DFT results

crystal & case & method & remark & shortest O(adsorbate)-Mo(surface) bond length [Å] \\
\hline
HCOOH over Mo(110) half covered by a (2×1) O adlayer in threefold hollows & molecular adsorption, coverage 0.89 nm⁻² & vdW-DF2 & at best metastable, as a reacted form is lower in r2SCAN+rVV10 & 2.33 \\
acetylacetone (enol) adsorbed on bare β-Mo2N(001) & coverage 0.69 per nm², intact & vdW-DF2 & the surface is metastable, as it has a lower form & 2.14 \\